Computed values

r²SCAN+rVV10 gives the etch step *TiF + HF(g) → *TiF-F + H (on 1 O), where F is shared with Ti (HF splitting its H-F bond) on anatase TiO2(101) with a fluorinated surface of 5.2 terminal and 5.2 bridging F per nm² (at a site with one Ti that starts bonded to O at 1.86, O at 1.93, O at 1.93, O at 1.96, O at 2.00 and F at 1.98 Å, 1.16 nm² cell) a Ti-F distance at the transition state (a bond that the reaction forms) of 2.05 Å, a F-H distance at the transition state (a bond that the reaction breaks) of 1.18 Å and a lower bound on the transition state's imaginary frequency of 368 cm-1.
B3LYP-D4/C-PCM with no outer waters predicts that [Sn(NH2OH)(OH)(H2O)2]+ in aqueous media (distorted seesaw, singlet, ligand bound by 1 O on N, protonated at amine N; ligand, in any protonation state: hydroxylamine) has a highest harmonic wavenumber of 3823 cm-1.
optB88-vdW//rev-vdW-DF2 gives HfI4(ads) on HfSi(210) (Si-term., b < c < a) (remark: the same calculation in rev-vdW-DF2 missed its lab check) an adsorption energy (negative if bound) of -3.40 eV and a formation energy (against Hf(s), HI(g) and H2(g)) of -8.63 eV.
DD-RSH-CAM predicts that Au on Pb's site in rock-salt PbSe (Fm-3m) (remark: this method missed its lab check) has a highest stable charge of 0.00 e and a lowest stable charge of -1 e.
optB88-vdW//rev-vdW-DF2 gives the reaction Mo((CH3)3CN)(N(CH3)2)* → Mo((CH3)3CN)* + N(CH3)2* on Mo/Si-terminated tetragonal MoSi2(110) (remark: this method puts whole depositions too far uphill) a reaction energy (each species adsorbed separately) of 1.20 eV.
r²SCAN with semicore states gives a Ga atom (bonded to 4 O at 1.79 to 1.88 Å) in amorphous ternary oxide containing gallium and zinc in a mole ratio of 1 to 2 (defect-free, melt-quenched sample 3) (remark: such values missed their lab check; a learned potential made the glass; the sign means little, as η is near 1) a quadrupole coupling C_Q of ⁷¹Ga of -15.4 MHz.
r2SCAN meta-GGA gives silicon incorporated on the magnesium sublattice (Si_Mg) in MgZn3Se4 (P-43m) (atomically ordered alloy) (remark: this charge state isn't settled) a Bader charge of the Si atom (defect charge +2) of 2.08 e and a Bader charge of the Si atom (defect charge 0) of 0.86 e.
r2SCAN meta-GGA predicts that an O atom (bonded to 2 Ga and 1 Zn; 2.58 Å from the defect) at an O vacancy holding two H (charge +2; as one H on metal and a hydroxyl; the missing O was bonded to 3 Ga; nearest metals Ga at 1.8 Å, Ga at 2.0 Å, Ga at 2.2 Å, Ga at 3.1 Å and Zn at 3.6 Å) in amorphous ternary oxide containing gallium and zinc in a mole ratio of 5 to 1 (remark: such values missed their lab check; a learned potential made the glass) has a quadrupole coupling C_Q of ¹⁷O of 5.30 MHz and a field-gradient asymmetry η of 0.57.
HSE06 hybrid DFT predicts that Ge on Y's site in cubic Y2O3 (Ia-3) (charge 0, spin 1/2, on the Y site with 6 O at a mean 2.28 Å, about C3 symmetry, nucleus: O with 3 Y at 2.17 to 2.23 Å, 2.62 Å from the atom with the most spin, mean of 3 alike) (remark: this charge is never the stable one) has a net p spin on the atom (in its PAW sphere) of 0.042 electrons.
r²SCAN+rVV10 predicts that the reaction H* + H* → H2(g) (recombinative desorption) at two bonded surface atoms (In-H and P-H) on otherwise clean InP(111)A with the 2×2 reconstruction (1.80 nm² simulation cell) has a Bader charge of the reacting In atom at the transition state of 0.94 e and a Bader charge of the reacting P atom at the transition state of -0.72 e.
r²SCAN on HSE06 geometries predicts that osmium incorporated on the zirconium sublattice (Os_Zr) in monoclinic ZrO2 (P2_1/c) (charge +3, spin 1/2, about C1 symmetry, nucleus: Zr with 7 O at 2.04 to 2.30 Å, 3.48 Å from the atom with the most spin) has a net spin on the atom (in its Voronoi cell) of 0.006 electrons.
r²SCAN molecular dynamics predicts that one impact of a neutral 50 eV Ar atom on amorphous SiO2 with 2.1 OSiMe3 and 2.1 OH groups per nm² (perpendicular impact on a slab at 0 K, lateral offsets of 1.65 Å from H lying 1.5 Å above the uppermost host atom and 0.92 Å from O lying 1.2 Å below it, depth positive below that atom) (remark: one trajectory, not a mean; a learned potential made the glass) has a distance from the projectile to its nearest atom (at 0.8 fs) of 3.00 Å, a distance from the projectile to its nearest atom (at 5 fs) of 2.49 Å, a distance from the projectile to its nearest atom (at 9.2 fs) of 2.07 Å, a distance from the projectile to its nearest atom (at 13.4 fs) of 1.82 Å, a distance from the projectile to its nearest atom (at 17.6 fs) of 1.85 Å and a distance from the projectile to its nearest atom (at 21.9 fs) of 2.14 Å.
r2SCAN meta-GGA predicts that iridium incorporated on the nitrogen sublattice (Ir_N) in TaN (P-62m) has a Bader charge of Ir of -1.51 e, a magnetic moment of Ir of 0 μB, a relaxation volume of 16.8 Å³, a shortest Ir-Ta distance of 2.29 Å and a shortest Ir-N distance of 2.82 Å.
CCSD(T)//ωB97X-D3(BJ) predicts that the gas-phase dissociative electron attachment e⁻ + SnMe3Et → SnMe3⁻ + C2H5 (remark: not checked against measurements) has a thermochemical threshold energy at 0 K of 1.22 eV.
r2SCAN meta-GGA predicts that a Ga atom (bonded to 5 O; to 4 O without the defect; 2.49 Å from the defect) at interstitial H (charge -1; as a hydroxyl; nearest metals In at 2.3 Å, Ga at 2.5 Å, Ga at 2.6 Å, Ga at 2.7 Å and Zn at 3.0 Å) in amorphous In-Ga-Zn oxide (In:Ga:Zn = 2:3:1) (remark: such values missed their lab check; a learned potential made the glass; metals trap two of the electrons, and in HSE06 such forms are almost never as stable as charge +1; includes a lasting rearrangement of the glass) has a quadrupole coupling C_Q of ⁷¹Ga of -8.3 MHz and a field-gradient asymmetry η of 0.60.
HSE06 on r²SCAN+rVV10 geometries predicts that zinc blende ZnO with Li on 4.17% of the cation sites and Al on 4.17% of the cation sites (stress-free, one quasi-random Zn44Li2Al2O48 cell) (remark: not checked against measurements) has an energy relative to the wurtzite phase of 30.2 meV per formula unit.
HSE06 ΔSCF on r²SCAN geometries gives silicon incorporated on the lanthanum sublattice paired with an oxygen interstitial (Si_La–O_i) in A-type La2O3 (charge -1, on the O site with 4 La at 2.37 to 2.45 Å, atom: Si with 4 O at 1.63 to 1.68 Å, part of the defect) (remark: such values missed their lab check; the frozen core may make Si's shifts 10 to 20% too large) a core-level Si 2p binding-energy shift (relative to Si on La's site at charge +1) of -0.57 eV.
HSE06 hybrid DFT predicts that H interstitial adjacent to the As-terminated GaAs(001)/Al2O3 interface (1.0 Å into GaAs, measured from its bottom As-terminated (001) boundary with Al2O3 (interface 2), bonds to As: 1 at q = +1, 1 at q = -1) (remark: one site in one model; this method missed its lab check; includes rebonding) has a mass-weighted displacement ΔQ between the charge states (+1/-1) of 10.7 amu^½ Å.
RPBE gives grain-boundary Au in bcc Mo, S3 (111)[1-10] symmetric tilt boundary (1 solute atom per 0.69 nm²) (remark: the same calculation in r2SCAN missed its lab check) a segregation energy from a substitutional site in bulk Mo (negative if bound) (most stable site) of -1.41 eV.
r2SCAN meta-GGA predicts that substitutional iron (Fe_In) with additional hydrogen near the a-HfO2/a-In2O3 heterointerface (d_int = 3.0 Å (in a-In2O3, from interface #1)) (remark: one site in one model; includes a wider rearrangement of the stack; not checked against measurements) has a binding energy (positive if bound) relative to a free H atom (charge +4 before and after) of 5.35 eV, a binding energy (positive if bound) relative to a free H atom (charge +3 before and after) of 3.88 eV, a binding energy (positive if bound) relative to a free H atom (charge +2 before and after) of 4.78 eV, a binding energy (positive if bound) relative to a free H atom (Fermi level at the VBM of amorphous In2O3) of 4.92 eV and a binding energy (positive if bound) relative to a free H atom (Fermi level at mid-gap of amorphous In2O3) of 4.36 eV.
r²SCAN on r²SCAN+rVV10 geometries predicts that a Si atom (in Cl4Si2; bonded to 3 Cl and Si) of the adsorbed product of the step O-H* + O-Si(SiCl3)Cl2* → (O)2Si(SiCl3)Cl* + HCl (earlier: Si2Cl6 binds at O-H and loses Cl as HCl; SiCl3 = trichlorosilyl) on Si(100)(2×1) with 0.5 ML OH and 0.5 ML H paired on each dimer, with OH confined to one side of the row (at a coverage of 0.85/nm²) (remark: the surface is metastable, as it has a lower form; the product may have lower forms) has a Bader charge of Si (ground state) of 2.06 e, a Bader charge of Si (with the core hole, counting its charge) of 1.35 e and an adsorbate's gain of Bader electrons with the core hole (which overstates the charge transfer) of 0.14.
LAK + Landauer transport predicts that Mg_Ru substitution at the Σ3 (111)[1-10] STGB in CsCl-type RuAl (3.24 solutes per nm² of boundary) (remark: the same calculation in r2SCAN missed its lab check on pure metals' clean boundaries; may not be converged) has a specific resistance added to the clean boundary's of 0.66 fΩ m², a specific resistance of 2.19 fΩ m², a mean electron reflection probability of 75.3 % and a Landauer conductance per area of 0.3431 ×10¹⁵ S/m².
harmonic transition-state theory on rev-vdW-DF2 predicts that *AlH(CH3)2Cl → *AlH(CH3)2 + *Cl on Ni2Al3(10-11) (Al-terminated) (remark: this method missed its lab check on barriers; an earlier saddle may be higher) has a log10 of the forward rate constant in s⁻¹ (200 °C) of 11.3, a log10 of the forward rate constant in s⁻¹ (300 °C) of 11.5, a log10 of the forward rate constant in s⁻¹ (400 °C) of 11.6 and a log10 of the backward rate constant in s⁻¹ (300 °C, per site at unit coverages) of 9.7.
DFT (PBEsol) gives the (221) surface of Co (Fm-3m) (unreconstructed, vicinal to (111)) (remark: not checked against measurements) a work function of 4.73 eV. As measured, Co (fcc, Fm-3m) has a work function of 5 eV.